Bi2SSeI2, Te substituting for I (site 2 of 2) in a sheet, 1 in 12
functional: HISS
remark: doubtful
electron affinity: 5.96 eV

HfZnN2(11-20) surface in R-3m, No. 166, slab thickness = 8.3 Å
functional: DFT-PBEsol
electron affinity: 3.00 eV

SnSc2MgO6(10-10) surface in P-3m1, No. 164, slab thickness = 11.6 Å
functional: BLYP
electron affinity: 3.58 eV

MoWSnS6 in Cm, No. 8, atomically thin sheet, 1-layer-thick film
functional: rVV10
electron affinity: 5.67 eV

FeYF6(001) surface in Fm-3m, No. 225, slab thickness = 8.2 Å
functional: DFT-PBEsol
electron affinity: 6.43 eV

MgHgZn2S4 in R3m, (11-20) surface, 7.8 Å film
functional: DFT-r2SCAN
electron affinity: 3.78 eV

CdCaCs2I6(10-10) surface in P-3m1, No. 164, slab thickness = 21.4 Å
functional: DFT-PBEsol
electron affinity: 3.09 eV

Cu2MgCaP2(11-20) surface in P-3m1, No. 164, slab thickness = 7.9 Å
functional: DFT (LDA)
electron affinity: 3.56 eV

CuMgP(110) surface in F-43m, No. 216, slab thickness = 10.2 Å
functional: DFT (LDA)
electron affinity: 3.85 eV

GdF3(100) surface in Pnma, No. 62, slab thickness = 9.8 Å
functional: DFT-PBEsol
electron affinity: 3.43 eV

BiPtCuS3(001) surface in P212121, No. 19, slab thickness = 12.5 Å
functional: HISS
electron affinity: 4.04 eV

AlGa2BAs4(010) surface in Cm, No. 8, slab thickness = 7.7 Å
functional: r²SCAN+rVV10
electron affinity: 4.28 eV

Cs2NH5(010) surface in Cm, No. 8, slab thickness = 8.8 Å
functional: DFT-r2SCAN
electron affinity: 0.31 eV

B2NP in Pmc21, (110) surface, 10.0 Å film
functional: SCAN
electron affinity: 4.10 eV

Ca4PBr5 in C2/m, (010) surface, 6.2 Å film
functional: DFT (LDA)
electron affinity: 3.29 eV

ordered GaP0.75Sb0.25(100) surface in I-42m, No. 121, slab thickness = 14.0 Å
functional: rev-vdW-DF2
electron affinity: 4.58 eV